Computed values

| crystal | space group | method | result |
|---|---|---|---|
| Ca2TiMoO6 | P-1 | r²SCAN+U | bulk-to-shear modulus ratio 1.92; longitudinal wave speed cL 8.27 km/s; transverse sound velocity 4.58 km/s; mean sound velocity vm 5.11 km/s; Debye temperature 672 K; κL,min 1.9 W/m-K |
| Ta3Mn8In | P3m1 | DFT (r2SCAN) | absolute local spin moment on Ta including SOC 0.14 Bohr magnetons |
| Mo3N2 | R-3c | DFT (r2SCAN) | modulus of the nitrogen nuclear quadrupole coupling e²Qq/h 0.106 MHz; highest ν_NQR(N) 0.079 MHz |
| Cs2CaPuCl6 | Fm-3m | r²SCAN+rVV10 | local magnetic moment on Pu 5.40 Bohr magnetons |
| Ca2H3I | P-3m1 | r²SCAN shifted to the HSE06 gap | n⊥c (λ = 589 nm) 2.26; refractive index nc at 589 nm 2.17 |
| LiBS2O8 | Pc | DFT (r2SCAN) | electron occupation of the 2p subshell per boron atom 1.1; DOS-weighted average of E − E_VBM over occupied B 2p states -7.53 eV; electron occupation of the 3p subshell per sulfur atom 1.3; DOS-weighted average of E − E_VBM over occupied S 3p states -6.30 eV; electron occupation of the 2p subshell per oxygen atom 4.9; DOS-weighted average of E − E_VBM over occupied O 2p states -2.88 eV |
| Sc2Rh6C | Fm-3m | DFT (r2SCAN) | reflectance (λ = 450 nm) 54 %; reflectance (λ = 550 nm) 53 %; reflectance (λ = 633 nm) 50 %; reflectance (λ = 650 nm) 50 % |
| K3NaMn2Cl9 | P-3m1 | r²SCAN+U+rVV10 | average Bader volume of K 22.9 Å³; average Bader volume of Na 8.0 Å³; average Bader volume of Mn 10.0 Å³; average Bader volume of Cl 30.9 Å³ |
| Rb2NaInCl6 | Fm-3m | r²SCAN+rVV10 | Vzz(Rb) 0.00 ×10²¹ V/m²; Vzz(Na) 0.00 ×10²¹ V/m²; Vzz(In) 0.00 ×10²¹ V/m²; Vzz(Cl) 10.8 ×10²¹ V/m²; chlorine electric field gradient (EFG) asymmetry parameter 0.00; modulus of the chlorine nuclear quadrupole coupling e²Qq/h 21.3 MHz |
| PdSn6Bi2 | P-62m | r²SCAN+rVV10 | reflectance (λ = 450 nm) 75 %; reflectance (λ = 550 nm) 76 %; reflectance (λ = 633 nm) 77 %; reflectance (λ = 650 nm) 76 % |
| Sr2Pd2Ga | Fdd2 | DFT (r2SCAN) | interband contribution to ε2 at 0.5 eV 71; interband contribution to ε2 at 0.75 eV 51; interband contribution to ε2 at 1 eV 38; interband contribution to ε2 at 1.25 eV 29; interband contribution to ε2 at 1.5 eV 19; interband contribution to ε2 at 2 eV 11 |
| Sc2Pd2In | Immm | DFT (r2SCAN) | free-carrier plasma energy without interband screening 4.04 eV; lowest unscreened intraband plasma energy over electric-field directions 2.23 eV; lowest plasmon frequency 11.71 eV; plasmonic figure of merit −ε′/ε″ at 633 nm 0.12; absorptance averaged over the solar spectrum in the opaque limit 46 %; T_lum (film thickness 10 nm) 34 % |
| TiTeSe | P2/m | r²SCAN+rVV10 | Fermi-level DOS projected onto Ti 3d orbitals (per eV per Ti atom) 0.62; Fermi-level DOS projected onto Te 5s orbitals (per eV per Te atom) 0.006; Fermi-level DOS projected onto Te 5p orbitals (per eV per Te atom) 0.14; Fermi-level DOS projected onto Se 4p orbitals (per eV per Se atom) 0.092 |
| BaMg2AgGe | I4mm | DFT (r2SCAN) | interband contribution to ε2 at 0.5 eV 7.4; interband contribution to ε2 at 0.75 eV 20; interband contribution to ε2 at 1 eV 12; interband contribution to ε2 at 1.25 eV 12; interband contribution to ε2 at 1.5 eV 15; interband contribution to ε2 at 2 eV 23 |
| cobalt(II) fluorosulfate | P-3 | r²SCAN+U+rVV10 | bulk-to-shear modulus ratio 1.31; longitudinal wave speed cL 4.01 km/s; transverse sound velocity 2.47 km/s; mean sound velocity vm 2.72 km/s; Debye temperature 346 K; κL,min 0.91 W/m-K |
| Rh5Ir2Zn | I4/mmm | DFT (r2SCAN) | B0 270 GPa |